Simulation summary

At the r2SCAN+D3(BJ) level, P substituting for Se (site 1 of 3) in W2SSe3 [Pmm2] (1 in 12) shows a substitution energy of 1.32 eV.